a shorted capacitor of polar (Pca21) ZrO2 (001) between RuAl(110) electrodes, 8 cation planes thick, CsCl-type RuAl strained to fit the film, abrupt single-domain model, polarization counted from cubic fluorite | PBEsol on r2SCAN+rVV10 geometries (remark: not checked against measurements) | out-of-plane E-field in the film (negative if depolarizing) 2.2 MV/cm
short-circuited Mo(110)/Hf0.5Zr0.5O2(001)/Mo(110) capacitor with a polar Pca2_1 film, 8 cation planes thick, ordered alloy, bcc Mo strained to fit the film, abrupt single-domain model, polarization counted from cubic fluorite, with 1/6 O added for each outermost cation at its top interface, polarized away from the top interface | r2SCAN+rVV10 (remark: not checked against measurements) | out-of-plane E-field in the film (negative if depolarizing) 1.2 MV/cm
a shorted capacitor of polar (Pca21) HfO2 (111) between Ru(0001) electrodes, 6 cation planes thick, hcp Ru strained to fit the film, abrupt single-domain model, polarization counted from cubic fluorite, with 1/2 O removed for each outermost cation at its top interface, polarized toward the top interface | r2SCAN+rVV10 (remark: not checked against measurements) | out-of-plane E-field in the film (negative if depolarizing) -1.1 MV/cm
short-circuited capacitor of tetragonal P4mm PbZr0.5Ti0.5O3(001) with O-terminated RuO2(101) electrodes, 11 cation planes thick, ending in (Zr,Ti)O2, ordered alloy, rutile RuO2 strained to fit the film, abrupt single-domain model | TASK on r2SCAN+rVV10 geometries (remark: not checked against measurements; the electrode is strained by up to 5.5%; an electrode reconstructed; sensitive to spin) | out-of-plane E-field in the film (negative if depolarizing) -6.6 MV/cm